DFT results

| crystal | symmetry | theory | V/N [Å³ per atom] |
|---|---|---|---|
| F6PtTl2 | P-3m1, trigonal | PET-MAD-S 1.6 (machine-learned potential) | 16.4 |